First-principles data

Calculations on Ni₉O₁₀Zn (No. 2) with r2SCAN+U yield a cell volume per atom of 9.2 Å3/atom.